Simulation summary

| compound | space group | system | functional | remark | result |
|---|---|---|---|---|---|
| ordered SnS1.5Se0.5 | #8 | Cm-ordered, unlike-pair fraction 33% | DFT (LDA) | doubtful: it includes the strain energy of another functional's geometry | ΔEf -0.47 eV/atom |
| CsCl-type RbI | #221 | (001) plane strained biaxially by -1% | DFT-PBEsol | - | ΔE vs. the undeformed cell 1.105 meV/atom; average of the two in-plane principal stresses (tension taken as positive) -0.352 GPa |
| CsPdFeF5 | Imma | - | DFT-r2SCAN | - | max. atomic spin moment ms 3.810 Bohr magnetons |
| Ag6InSi | #123 | (001) plane strained biaxially by +1.5% | DFT-r2SCAN | - | volume 17.7 Å³/atom |